Within r²SCAN, Sr5Au4Ge (#123) is found to have a CIE L* of 74, an a* of 4, a b* of 26 and a metric chroma C*_ab of 26.
Within r²SCAN, Sc4PdAl12 (#229) is found to have a CIE L* of 82, an a* of -1, a b* of 5 and a metric chroma C*_ab of 5.
Within r²SCAN, Mo2Rh5Pt2 (#12) is found to have a CIE L* of 88, an a* of 0.00, a b* of 1 and a metric chroma C*_ab of 1.
Within r²SCAN, Ba2Pd2Ag (#71) is found to have a CIE L* of 72, an a* of 2, a b* of 1 and a metric chroma C*_ab of 2.
BaMgPt2Sn (I-4m2) was studied in r²SCAN, where its CIE L* equals 75, its a* equals 6, its b* equals 10 and its metric chroma C*_ab equals 11.
Within r²SCAN, Sc2TiRh5Si2 (#127) is found to have a CIE L* of 75, an a* of 0.00, a b* of -2 and a metric chroma C*_ab of 2.
Within r²SCAN, BaAu11Zn (#12) is found to have a CIE L* of 83, an a* of 3, a b* of 12 and a metric chroma C*_ab of 13.
Within r²SCAN, BaSrCaAu2 (C2/m) is found to have a CIE L* of 86, an a* of -5, a b* of 8 and a metric chroma C*_ab of 9.
Ti2Pt2Zn (P4/mbm) was studied in r²SCAN, where its CIE L* equals 80, its a* equals 0.00, its b* equals 4 and its metric chroma C*_ab equals 4.
Within r²SCAN, ScMg3Au2 (#26) is found to have a CIE L* of 85, an a* of -1, a b* of 4 and a metric chroma C*_ab of 4.
Within r²SCAN, Ti2Rh (#139) is found to have a CIE L* of 84, an a* of -4, a b* of 7 and a metric chroma C*_ab of 8.
ordered Sr0.5Ca0.5LaIn2 (#166) was studied in r²SCAN, where its CIE L* equals 86, its a* equals -3, its b* equals 2 and its metric chroma C*_ab equals 4.